Simulation summary

LDA gives ordered In0.5Ga0.5S (P3m1, #156) (remark: doubtful: it includes the strain energy of another functional's geometry) a ΔHf of -0.64 eV/atom.
PBEsol predicts that Ti3SSe5 (P3m1, #156) (remark: doubtful: it includes the strain energy of another functional's geometry) has a ΔHf of -1.20 eV/atom.
PBE predicts that GeBi2Se2Te2 (I-4m2, #119) has a ΔHf of -0.12 eV/atom.
MACE-MPA-0 (machine-learned potential) gives AuPZr2O6 (P4/mmm, #123) a ΔHf of -1.67 eV/atom.
PBEsol predicts that K10N3Br (P-6m2, #187) has a ΔHf of 0.16 eV/atom.
PET-MAD-S 1.6 (machine-learned potential) predicts that CsGeFI2 (P4/mmm, #123) has a ΔHf of -1.49 eV/atom.
rev-vdW-DF2 gives Ni2PAsSe6 (Cm, #8) a ΔHf of -0.14 eV/atom.
PBE predicts that Tl2YAuCl6 (Fm-3m, #225) has a ΔHf of -1.29 eV/atom.
r2SCAN+D3(BJ) predicts that InGa2P2As (Cm, #8) (remark: doubtful: it includes the strain energy of another functional's geometry) has a ΔHf of -0.43 eV/atom.
r2SCAN predicts that Sr2RuBiO6 (P4/mmm, #123) (remark: doubtful: it includes the strain energy of another functional's geometry) has a ΔHf of -1.91 eV/atom.
SCAN gives Mo4S5SeTe2 (P3m1, #156) (remark: doubtful: it includes the strain energy of another functional's geometry) a ΔHf of -0.72 eV/atom.
PET-OMat-S (machine-learned potential) predicts that Li3Mg5 (P3m1) has a ΔHf of -0.02 eV/atom.
PBEsol gives ordered Cd0.25Mg0.75S (P3m1, #156) a ΔHf of -1.22 eV/atom.
LDA gives TiMo2WTe8 (Pmm2, #25) (remark: doubtful: it includes the strain energy of another functional's geometry) a ΔHf of -0.29 eV/atom.
SevenNet-l3i5 (machine-learned potential) gives BiSb3Se6 (R3m, #160) (remark: doubtful: it includes the strain energy of another functional's geometry) a ΔHf of -0.27 eV/atom.
PBE+U predicts that KTl2NiF6 (C2/m) has a ΔHf of -2.24 eV/atom.